step in which adsorbed CH$_{3}$CH and adsorbed O react to give adsorbed CH$_{3}$C and adsorbed OH on Ru(10$\bar{1}$1) / optB88-vdW//rev-vdW-DF2 (remark: not checked against measurements) / ΔE$_{r}$ (each adsorbed species calculated separately) -0.33 eV
amorphous Ta$_{2}$O$_{5}$ substrate (OH density 4.7/nm²) after the Ru(EtCp)2 precursor chemisorbs on O-H* and loses one ligand as EtCpH to leave O-Ru(EtCp)*, reaction Ru(EtCp)* + H2 → RuH* + EtCpH, 1.27 nm² cell / HSE06-D3(BJ)//r2SCAN+rVV10 (remark: not checked against measurements; one patch of a glass that a learned potential made; the slab has a lower form) / E(separated products) − E(separated reactants), with the surface annealed 3.93 eV
MoO(NH$_{3}$)Cl$_{4}$* dissociation to MoOCl$_{4}$* + NH$_{3}$* on β-Mo$_{2}$N(001) (Mo/N termination) / r2SCAN+rVV10//rev-vdW-DF2 (remark: this method puts whole depositions too far uphill; the program warned about an electronic state) / ΔE$_{r}$ (each adsorbed species calculated separately) -1.55 eV
the reaction CH2NH2* → CHNH2* + H* on Al/Co-terminated CoAl(110) / RPBE//rev-vdW-DF2 (remark: not checked against measurements) / ΔE$_{r}$ (each adsorbed species calculated separately) -0.26 eV
Mo(110) surface, no adsorbates or surface termination groups, reaction TiCl3* → TiCl2* + Cl* (further dissociation; following TiCl4 → TiCl3* + Cl*; the grafted Ti is bonded to three Mo of the surface), 1.12 nm² cell / rev-vdW-DF2//r2SCAN+rVV10 (remark: not checked against measurements) / energy change of the reaction -0.05 eV / ΔE to the best-site product found -0.26 eV
amorphous SiO$_{2}$ surface with an OH density of 4.1 nm⁻², reaction O-[C4H12NSi]* + Ru(EtCp)(NC4H4) → O-Ru(NC4H4)* + [C4H12NSi]EtCp (Ru(EtCp)(NC4H4) = (ethylcyclopentadienyl)(pyrrolyl)ruthenium) at a full inhibitor layer of bis(dimethylamino)dimethylsilane (bound by SiMe2(NMe2)2 + H* → SiC4H12N* + C2H7N; 2.1 per nm²), 1.45 nm² cell / rev-vdW-DF2//r2SCAN+rVV10 (remark: not checked against measurements; one patch of a glass that a learned potential made; the slab has a lower form) / adsorbed-product state energy with respect to the isolated reactants 2.44 eV / ΔE, separated reactants → separated products 3.48 eV
Cu (111), bare, reaction C4H10O3P* → C4H9* + HO3P* at a full inhibitor layer of butylphosphonic acid (bound by BuPO3H2 → PC4H10O3* + ½ H2; 5.4 per nm²), 1.48 nm² cell / rev-vdW-DF2//r2SCAN+rVV10 (remark: r2SCAN+rVV10 missed its lab check on layers' densities and losses; other bonds change too; the products may lie far above their lowest places) / reaction energy ΔE, products in the adsorbed state 2.54 eV
the reaction H2O2* + Cl* → OOH* + HCl* on Rh(111) / RPBE//rev-vdW-DF2 (remark: not checked against measurements; a bond is so stretched that an adsorbate may be little more than its pieces) / ΔE$_{r}$ (each adsorbed species calculated separately) 1.19 eV
H-free amorphous silicon oxycarbide with 9 at.% C (Si$_{42}$C$_{10}$O$_{64}$ model), reaction Si-O + HCl → Si-Cl + H-O of one molecule with one Si-O bond, at one 1.65 Å bond picked for a low transition state, with the attacked Si bonded to 3 O and 1 C, and the leaving O to 2 Si at an angle of 92° to the bond / r2SCAN+rVV10 (remark: this method missed its lab check on reaction energies; the glass is a bond-switching model) / reaction energy ΔE referenced to the isolated molecule and the bare glass, negative if favorable -0.38 eV
hydrogen-passivated germanium (110) surface, reaction SiHSiH3(g) + H* → SiH2(SiH3)* (insertion in a surface bond) at a surface Ge atom, 1.36 nm² cell / ωB97M-V//r2SCAN+rVV10 (remark: not checked against measurements; a structure isn't fully relaxed) / energy change on going from the separated reactants to the product -2.89 eV
reaction SiF$_{3}$I(a) → SiF$_{3}$(a) + I(a) on δ-Ni$_{2}$Si(100), Ni termination, b < a < c axis convention / RPBE//rev-vdW-DF2 (remark: not checked against measurements) / ΔE$_{r}$ (each adsorbed species calculated separately) -1.30 eV
H-terminated Si(100)-(2×1), one H per dimer atom, etch step (*Si)2(*SiH)SiH + H(g) → (*Si)2SiH2 + *SiH• (H• breaking the Si-Si dimer bond), 1.18 nm² cell / HSE06-D3(BJ)//r2SCAN+rVV10 (remark: not checked against measurements) / energy change from the separated reactants to the product -1.24 eV
CH$_{3}$NCH* → CH$_{3}$N* + CH* on the Si-terminated HfSi(210) surface (b < c < a) / RPBE//rev-vdW-DF2 (remark: not checked against measurements) / ΔE$_{r}$ (each adsorbed species calculated separately) -0.90 eV
CH$_{3}$CH$_{2}$CH$_{2}$CH* → CH$_{3}$CH$_{2}$CH$_{2}$C* + H* on Co/Si-terminated CoSi(100) / rev-vdW-DF2 (remark: not checked against measurements) / ΔE$_{r}$ (each adsorbed species calculated separately) 0.20 eV
bare amorphous HfO$_{2}$ surface, reaction aniline → NHPh* + H* (by N-H scission), 1.19 nm² cell / ωB97M-V//r2SCAN+rVV10 (remark: not checked against measurements; one patch of a glass that a learned potential made) / ΔE$_{r}$ for forming the adsorbed products from the non-interacting reactants, with the surface annealed -2.12 eV
TiBr4* + AlCl3* → AlBrCl3* + TiBr3* on Al3Ti(110) (Al termination) / rev-vdW-DF2 (remark: this method puts whole depositions too far uphill; the program warned about an electronic state) / ΔE$_{r}$ (each adsorbed species calculated separately) 0.95 eV